First-principles data

low-cristobalite SiO2(101) carrying 4.9 single (Q³) SiOH groups per 100 Å², reaction O-H* + Si2Cl6 + H2O → O-Si(SiCl3)Cl2* + HCl + H2O (first ligand exchange; SiCl3 = trichlorosilyl), 1.63 nm² cell
functional: rev-vdW-DF2//r²SCAN+rVV10
remark: not checked against measurements
co-adsorption energy of both molecules before reaction (negative if bound): -1.27 eV
reaction energy (from the separated reactants to the separated products): -0.47 eV
reaction energy (from the separated reactants to the separated products, at the best site found): -0.56 eV
reaction energy (from the separated reactants to the adsorbed products, before desorption): -1.42 eV
desorption energy of both gaseous products: 0.94 eV